With vdW-DF-C09, we obtain for Ti2FeIn (P-1) a density of states within about 0.4 eV of the Fermi level of 0.827 states/eV per atom. Calculations on a neutral Co-on-Os antisite in Sr2CoOsO6 (I4/m) (40-atom cell, from the pure elements) with DFT (r2SCAN) (remark: doubtful) yield a formation energy of 0.79 eV. Calculations on the (110) face of Mg4MnPd5 (P4/mmm) (d_slab = 6.4 Å) with hybrid DFT (HSE06) (remark: not the ground state; doubtful: it includes the strain energy of another functional's geometry) yield a surface energy of 1.20 J/m². With DFT (r2SCAN), we obtain for K-site Ba (Ba_K) in KPbF2Br (C2/c) (on 1 of 6 sublattice sites) a lattice constant a of 5.963 Å, a lattice constant b of 13.48 Å, a lattice constant c of 5.799 Å, a mean distance from the doped site to its 4 nearest neighbours of 2.610 Å and a change in volume per atom of 2.814 %. With DFT (PBEsol), we obtain for a neutral Se vacancy defect (Vac_Se) in a sheet of Mo2SSeTe2 (calculated in a cell of 36 atoms) (remark: doubtful) an ionization energy of 5.08 eV. With r²SCAN+rVV10, we obtain for a neutral Cl vacancy defect (Vac_Cl) in La2CN3Cl (Cmmm) (28-atom host supercell, chemical potentials taken from the elemental phases) a formation energy of 4.97 eV. Calculations on the (110) face of WMn2Si (Fm-3m) (d_slab = 4.1 Å) with hybrid DFT (HSE06) yield a magnetic moment of 1.41 μB per atom. With r²SCAN+SOC, we obtain for the (100) face of NbSiSb (P4/nmm) (d_slab = 3.6 Å) a density of states within about 0.2 eV of the Fermi level of 1.074 states/eV per atom. With DFT (PBEsol), we obtain for Sr2Pt4NiGe3 (P-4m2) a density of states within about 0.4 eV of the Fermi level of 0.705 states/eV per atom. Calculations on Pt substituting for Ag (5-fold site) in Ag2HPO4 (P3112) (1 in 6) with DFT (PBEsol) yield a substitution energy of 1.65 eV. With r²SCAN+SOC, we obtain for full-Heusler VRu2Ga a density of states within about 0.4 eV of the Fermi level of 0.223 states/eV per atom. Calculations on K4InBr2Cl3 (C2/m) with SCAN+rVV10 (remark: doubtful: it includes the strain energy of another functional's geometry) yield an energy of mixing from K4InBr5 and K4InCl5 in the I4/m structure of 6.540 meV/atom. Calculations on In4GaP4As (I-4m2) with PET-MAD-S 1.6 (machine-learned potential) yield a shear modulus (Hill average) of 32.83 GPa, a Young's modulus (Hill average) of 84.30 GPa, an elastic constant C11 of 114.3 GPa, an elastic constant C12 of 28.23 GPa, an elastic constant C13 of 51.06 GPa and an elastic constant C33 of 96.55 GPa. With PET-MAD-S 1.6 (machine-learned potential), we obtain for Al6P5Sb (P3m1) a shear modulus (Hill average) of 41.26 GPa, a Young's modulus (Hill average) of 104.3 GPa, an elastic constant C11 of 132.5 GPa, an elastic constant C12 of 46.06 GPa, an elastic constant C13 of 38.24 GPa and an elastic constant C33 of 153.4 GPa. With DFT (PBEsol), we obtain for the (110) face of Ag3Br2Cl2 (P-1) (d_slab = 9.2 Å) a density of states within about 0.2 eV of the Fermi level of 0.336 states/eV per atom. With HISS, we obtain for Rb2LiCrBr6 (P-3m1) a largest spin moment on one atom of 3.052 μB. Calculations on Ge-site Pb (Pb_Ge) in copper germanium telluride (Cm) (on 1 of 5 sublattice sites) with optPBE-vdW (remark: doubtful: it includes the strain energy of another functional's geometry) yield a substitution energy of 0.06 eV. With DFT (PBEsol), we obtain for the (100) face of RbMgBi (P4/nmm) (d_slab = 9.9 Å) an ionization energy of 3.29 eV. With PBEsol+U, we obtain for Cd2HgSeTe2 (P3m1) a calculated gap between filled and empty levels of 0.000 eV. With DFT (LDA), we obtain for a neutral Ge vacancy defect (Vac_Ge) (next to 1 Ge and 3 Si) in SnGeSi4 (P3m1) (calculated in a cell of 36 atoms) a density of states within about 0.4 eV of the Fermi level of 0.178 states/eV per atom. With DFT (r2SCAN), we obtain for a neutral Hf vacancy in B33 HfPt (Cmcm) (24-atom cell) a mean outward shift of the defect site's first shell of neighbours of 0.059 Å and a largest shift of a host atom of 0.115 Å. Calculations on Nb-site Hf (Hf_Nb) (next to 1 As and 5 P) in ordered NbAs0.5P0.5 (Pc) (on 1 of 16 sublattice sites) with hybrid DFT (HSE06) yield a calculated widest gap near the Fermi level of 0.242 eV. With DFT (r2SCAN), we obtain for KAgOsCl6 (P312) a largest spin moment on one atom of 1.260 μB. With hybrid DFT (HSE06), we obtain for Ni substituting for Mn in H2MnPCO6 (C2/m) (1 in 4) a lattice constant a of 6.042 Å, a lattice constant b of 14.88 Å, a lattice constant c of 5.511 Å, a mean distance from the doped site to its 6 nearest neighbours of 2.123 Å and a change in volume per atom of -2.131 %.